Simulation summary

Task: estimate the r²SCAN+U, scaled to measurement result for Mg1 S3 Zn2 (Cmc2₁, no. 36).
Answer: r²SCAN+U emission energy E_em of Mn²⁺ 2.29 eV